DFT results

Within HSE06, SnNa2TeO6 (#14) is found to have a calculated least direct gap of 3.00 eV.
Within HSE06, MgSr3As6O18I2 (#146) is found to have a calculated least direct gap of 3.73 eV.